First-principles data

Q: What does HISS give for an O vacancy with 2 N in place of 2 O beside it near the interface of Al2O3 on cation-terminated In0.5Ga0.5As(001) (0.1 Å deep in In$_{0.5}$Ga$_{0.5}$As, from interface 1 at its cation-terminated top (001) face bordering Al$_2$O$_3$) (remark: one site in one model; the same calculation in HSE06 missed its lab check)?
A: The 0/-1 trap level above the In$_{0.5}$Ga$_{0.5}$As valence band edge is 0.71 eV.

Q: What does TASK give for V_In near the In$_{0.5}$Ga$_{0.5}$As/InP(001) interface, with the In$_{0.5}$Ga$_{0.5}$As pseudomorphic (d = 6.7 Å from interface 1 into InP, NN: 4 P) (remark: one site in one model; the defect moves or rebonds away from this site; the same calculation in HSE06 missed its lab check)?
A: The +1/-3 trap level above the In$_{0.5}$Ga$_{0.5}$As valence band edge is 0.45 eV.